{"formula": "CH4", "sg": "I-43m", "xc": "rev-vdW-DF2", "median energy of optical transitions [eV]": 11.89}
{"formula": "IrLiKCl6", "sg": "P312", "xc": "PBEsol", "volumetric mass density [g/cm^3]": 3.198, "mean nearest-neighbour distance [angstrom]": 2.422, "lattice parameter a [angstrom]": 6.279, "average nearest-neighbor distance at the 6-coordinate K site [angstrom]": 3.096}
{"formula": "PdCo5", "sg": "P4/mmm", "case": "-1.5% biaxial strain in the (110) plane", "xc": "PBEsol", "net magnetization [μ_B/atom]": 1.42}
{"formula": "Cu3Pt6WMo2", "sg": "Cmmm", "case": "-1% biaxial strain in the (001) plane", "xc": "EAM (force field)", "volume [Å³/atom]": 14.4}
{"formula": "Ba2IrO4", "sg": "I4/mmm", "case": "+2% biaxial strain in the (001) plane, other dimensions held", "xc": "PBEsol", "density of states within about 0.2 eV of the Fermi energy [states/eV per atom]": 0.583, "E_strain [meV/atom]": 11.52, "avg. in-plane stress (+ = tension) [GPa]": 6.121}
{"formula": "ferrous sulfide", "sg": "P63/mmc", "xc": "r2SCAN", "remark": "doubtful: a missing or small moment may come from starting with too little spin, or none", "formation energy per atom [eV/atom]": -0.15, "observed": "FeS (troilite, P-62c): formation enthalpy = -100 kJ/mol (298.15 K)"}
{"formula": "CdLaPSe", "sg": "R-3m", "case": "on the lattice of LaCdPS", "xc": "HSE06", "calculated E_gap [eV]": 0.98}
{"formula": "Zr3Ni4Si3Ge", "sg": "Imm2", "xc": "r2SCAN", "distance from germanium to the furthest atom in its first coordination sphere [angstrom]": 2.832}
{"formula": "Cd3BeS2Se2", "sg": "R3m", "xc": "PBEsol", "formation energy per atom [eV/atom]": -0.60}
{"formula": "VBaSbO6", "sg": "P312", "xc": "PET-OMAD-S (machine-learned potential)", "volume [Å³/atom]": 14.8}
{"formula": "HfFe4Al8", "sg": "I4/mmm", "case": "at 7.5 GPa", "xc": "r2SCAN", "density of states within about 0.4 eV of the Fermi energy [states/eV per atom]": 0.408, "spin polarization around the Fermi energy [%]": -24.15, "largest on-site spin moment [μ_B]": 1.708}
{"formula": "InYTeSe", "sg": "R3m", "xc": "PBEsol", "remark": "doubtful: the gap is so narrow that the bands may be crossed or inverted", "calculated E_gap [eV]": 0.02}
{"formula": "MnN2Se2", "sg": "C2/m", "case": "spins up-up-down", "xc": "HSE12", "largest on-site spin moment [μ_B]": 3.707}
{"formula": "SnCa4GeSe6", "sg": "C2/m", "xc": "HSE06", "calculated E_gap [eV]": 1.76}
{"formula": "lithium niobate-type FeTiO3", "xc": "r2SCAN", "net magnetization [μ_B/atom]": 0.80}
{"formula": "MoRe3O12", "sg": "Pmmm", "xc": "PBEsol", "remark": "doubtful: two programs disagree under PBEsol", "formation energy per atom [eV/atom]": -1.75}
{"formula": "NiCu4Pt2Rh", "sg": "I4/mmm", "case": "-1.5% biaxial strain in the (001) plane, other dimensions held", "xc": "HISS+SOC", "density of states within about 0.2 eV of the Fermi energy [states/eV per atom]": 0.554, "E_strain [meV/atom]": 7.820, "avg. in-plane stress (+ = tension) [GPa]": -6.843}
{"formula": "Ga3Al2P2Sb3", "sg": "I-4m2", "case": "+4.5% shear strain between [110] and [001]", "xc": "r2SCAN", "E_strain [meV/atom]": 7.888, "stress in shear [GPa]": 2.222}
{"formula": "C6H5IN2", "sg": "P-1", "case": "at 4 GPa", "xc": "DSH", "calculated Eg^dir [eV]": 2.972}
{"formula": "Al3Hf4", "sg": "P6/mmm", "case": "+4.5% biaxial strain in the (0001) plane, other dimensions held", "xc": "r2SCAN", "mean nearest-neighbour distance [angstrom]": 2.835, "shortest Hf–neighbor distance in the first coordination shell [angstrom]": 2.606, "distance from hafnium to the furthest atom in its first coordination sphere [angstrom]": 3.467}
{"formula": "In4AlP4Sb", "sg": "Imm2", "case": "at 4 GPa", "xc": "HSEsol", "calculated E_gap [eV]": 1.20}
{"formula": "B2 RuGa", "sg": "Pm-3m", "case": "-0.75% biaxial strain in the (001) plane", "xc": "PBEsol", "density of states within about 0.2 eV of the Fermi energy [states/eV per atom]": 0.862, "average band velocity magnitude at EF [10⁵ m/s]": 4.963, "E_strain [meV/atom]": 1.649, "avg. in-plane stress (+ = tension) [GPa]": -2.432}
{"formula": "Pt2Ti4Si3Ge", "sg": "Amm2", "xc": "HSEsol", "volume [Å³/atom]": 14.5}
{"formula": "Nb2Ni2Si3Ge", "sg": "P4mm", "xc": "HSE06", "calculated E_gap [eV]": 0.00}